Simulation summary

Task: estimate the DD-PBE0 on HSE06 geometries result for Sb on the Y site in cubic Y<sub>2</sub>O<sub>3</sub> (charge -3, spin 1/2, on the Y site with 6 O at a mean 2.28 Å, about C2 symmetry, nucleus: Y with 6 O at 2.19 to 2.35 Å, 5.85 Å from the atom with the most spin, mean of 2 alike) (remark: this charge is never the stable one; the isotropic part lacks core polarization).
Answer: isotropic ⁸⁹Y hyperfine coupling a -4.03 MHz and axial ⁸⁹Y hyperfine coupling b (A∥ = a + 2b) -0.21 MHz